{"formula": "scandium monotelluride", "sg": "P4/nmm", "xc": "a calculation of the electrons' pair interaction (RPA screening on LDA's bands, with Morel-Anderson retardation)", "renormalised Coulomb pseudopotential (phonon energy 25 meV)": 0.11}
{"formula": "ScPt2Be3", "sg": "P6/mmm", "xc": "a calculation of the electrons' pair interaction (RPA screening on LDA's bands, with Morel-Anderson retardation)", "renormalised Coulomb pseudopotential (phonon energy 25 meV)": 0.10}
{"formula": "Ti6Si2B", "sg": "P-62m", "xc": "a calculation of the electrons' pair interaction (RPA screening on LDA's bands, with Morel-Anderson retardation)", "renormalised Coulomb pseudopotential (phonon energy 25 meV)": 0.08}